Computed values

With HSE06 ΔSCF on r²SCAN+rVV10 geometries, we obtain for a surface Y atom (bonded to 5 O, and to C of the adsorbate; 0.9 Å below the adsorbate-free surface's top heavy atom) beside reacted SiMe3Cl (split into C3H9Si (on O and Y) and Cl (on Y)) on Y₂O₃(111) (bixbyite, clean surface) (θ = 0.52 nm⁻²) (remark: its lab check passed, but had no case like this; its calibration, in a metal, may not carry over; other products may be lower; less sure for a transition metal in a compound) an Y 3d5/2 core-level binding energy (CLBE, from the surface's pre-adsorption vacuum level, aligned to one measured peak) of 161.29 eV.